DFT results

gallium(III) phosphide, vacancy–Si defect pair (VGa–SiGa), charge 0, spin 1, about Cs symmetry, nucleus: P with 4 Ga at 2.36 to 2.38 Å, 3.84 Å from the atom with the most spin, mean of 2 alike by DD-PBE0 on HSE06 geometries (remark: the isotropic part lacks core polarization) -> isotropic component of the phosphorus-31 hyperfine tensor 15.7 MHz, ³¹P anisotropic hyperfine coupling constant b (A∥ = a + 2b) 9.25 MHz